DFT results

When the 119Sn Mössbauer spectrum of Na2ZrSn3Se6 (C2/m) is calculated with r2SCAN+rVV10, the mean isomer shift δ with respect to CaSnO₃ or SnO₂ is 3.79 mm/s.

We ran r2SCAN on Sn-119 Moessbauer spectrometry of ordered Ta₁.₅Nb₁.₅Sn (No. 25) and found that its mean isomer shift δ with respect to CaSnO₃ or SnO₂ is 1.32 mm/s.

When Sn-119 Moessbauer spectrometry of ScSn₅ (No. 65) is calculated with r2SCAN, the mean isomer shift δ with respect to CaSnO₃ or SnO₂ is 2.64 mm/s.

We ran r2SCAN on Sn-119 Moessbauer spectrometry of Tb₃Cu₄Sn₄ (No. 71) and found that its mean isomer shift δ with respect to CaSnO₃ or SnO₂ is 1.68 mm/s.